[r²SCAN] CaGa4 (I4/mmm), on the lattice of BaGa4: mean distance to the nearest neighbour = 2.779 Å, mean distance from the Ca site to its 16 nearest neighbours = 3.495 Å
[PET-OMAD-S+D3(BJ) (machine-learned potential)] orthorhombic Li2SiS3 (Cmc2_1, orthorhombic): volume = 18.3 Å³/atom
[rVV10] monoclinic NaGaAs (C2/m, monoclinic): lowest optical phonon at the zone centre (negative if imaginary) = 73.76 cm⁻¹
[LDA] tetragonal Au4SnSb (P4mm, tetragonal): density of states within about 0.2 eV of the Fermi level = 0.341 states/eV per atom
[PBEsol] cubic La3YO (Pm-3m, cubic), 2 GPa: volume = 25.6 Å³/atom
[r²SCAN] stannite Cu2HgSnSe4 (I-42m, tetragonal), +1.5% shear deformation between [001] and [110]: mean distance to the nearest neighbour = 2.471 Å, shortest distance from Se to its first shell of neighbours = 2.416 Å, longest distance from Se to its first shell of neighbours = 2.689 Å
[r²SCAN] tetragonal InGa2AlSb4 (I-4, tetragonal), uniaxial strain ∥ [110]: +3%, transverse dimensions constant: energy relative to the unstrained cell = 7.912 meV/atom, uniaxial stress, positive in tension = 2.692 GPa
[HSE06] D022 VPt3, +0.75% uniaxial deformation along [110]: lowest optical phonon at the zone centre (negative if imaginary) = 87.69 cm⁻¹
[PET-OMAD-S (machine-learned potential)] Ag2HgSnS2Se2 (Fmm2): bulk modulus = 54 GPa
[r²SCAN] CaLa3 (P-6m2), on the lattice of CaY3: mean distance to the nearest neighbour = 3.622 Å, mean distance from the La site to its 12 nearest neighbours = 3.672 Å
[DSH] orthorhombic AuSbS2 (Pnma, orthorhombic): theoretical band gap = 1.40 eV
[PBEsol] tetragonal MgCd2Hg2Te5 (I-4m2, tetragonal): lowest optical phonon at the zone centre (negative if imaginary) = 20.32 cm⁻¹
[MACE-MPA-0 (machine-learned potential)] Ag3TiAl4 (P4/mmm): energy of formation = -0.14 eV/atom
[HSE12s] infinite-layer SrCuO2: density of states within about 0.2 eV of the Fermi level = 0.139 states/eV per atom
[HSE06] tetragonal Cu4TiTe4 (I-42m, tetragonal), +1.5% uniaxial deformation along [110]: theoretical band gap = 1.57 eV
[rVV10] rhombohedral SnGeO3 (R-3, rhombohedral) (remark: without LO-TO splitting): top optical phonon = 658 cm-1
[HISS] La2Al2O2Se3S (Pmc21), on the lattice of La2Ga2O2Se3S: theoretical band gap = 2.94 eV
[HSE06] NaMoTl2F6 (Fm-3m): lowest optical phonon at the zone centre (negative if imaginary) = 23.06 cm⁻¹
[MACE-MPA-0+D3(BJ) (machine-learned potential)] Cs4H4TeS3 (Cm), on the lattice of Rb4H4TeS3 (remark: without LO-TO splitting): top optical phonon = 4214 cm-1
[PET-MAD-S 1.6 (machine-learned potential)] tetragonal CaMgZn2Al (I-4m2, tetragonal): lowest optical phonon at the zone centre (negative if imaginary) = 109.4 cm⁻¹
[ωB97X] trigonal LuGeTe3 (P-31m, trigonal): theoretical band gap = 5.07 eV
[GAM] MgHg4SeTe4 (Imm2): volume = 37.1 Å³/atom
[HSE03] tetragonal Pt2PdSn (P4/mmm, tetragonal): density of states within about 0.4 eV of the Fermi level = 0.231 states/eV per atom
[r²SCAN] orthorhombic HfSe2 (Pca2_1, orthorhombic): volume = 22.9 Å³/atom
[r²SCAN] Au2SbAsS4 (P1), -3% biaxial strain in the (010) plane: volume = 25.5 Å³/atom
[PBEsol] monoclinic TaNbV3 (Cm, monoclinic), 6 GPa: density of states within about 0.2 eV of the Fermi level = 1.483 states/eV per atom
[r²SCAN] rhombohedral CsI3 (R-3m, rhombohedral): lattice constant a = 6.984 Å, lattice constant c = 13.85 Å, density = 4.375 g/cm³, mean distance to the nearest neighbour = 3.197 Å, mean distance from I to its nearest neighbour = 2.932 Å; vs expt.: CsI3 (Pnma): density = 4.47 g/cm³
[HSE06] trigonal SrMg2N2 (P-3m1, trigonal), +1.5% uniaxial deformation along [1-100]: theoretical smallest direct gap = 2.818 eV
[r²SCAN+D3(BJ)-ATM] orthorhombic Ca2ZrO4 (Pbam, orthorhombic): theoretical smallest direct gap = 4.376 eV
[r²SCAN] trigonal LuMn2Sb2 (P-3m1, trigonal): volume = 24.0 Å³/atom
[vdW-DF-cx] cubic CaAlF6 (Fm-3m, cubic), -0.75% uniaxial deformation along [111]: volume = 16.9 Å³/atom
[SCAN] orthorhombic Ta2Mo (Cmcm, orthorhombic): density of states within about 0.2 eV of the Fermi level = 0.786 states/eV per atom